First-principles data

YPdPt2Ge2 (P-3m1) / DFT (r2SCAN) / Y 4d orbital occupancy per atom: 2.0 / normalized first moment of the occupied Y 4d projected density of states about EF: -2.98 eV / Pd 4d orbital occupancy per atom: 9.3 / normalized first moment of the occupied Pd 4d projected density of states about EF: -3.40 eV / Pt 5d orbital occupancy per atom: 9.0 / normalized first moment of the occupied Pt 5d projected density of states about EF: -4.10 eV
Ca3Hg (Pnma) / DFT (r2SCAN) / atomic volume: 35 Å³/atom
SnVF4 (Cmmm) / r2SCAN+U / CBM effective mass: 0.72 m_e
Ag3IBr6 (P21) / r2SCAN+rVV10 / calculated smallest direct band-gap energy Eg,dir: 0.94 eV / calculated band gap with SOC: 0.87 eV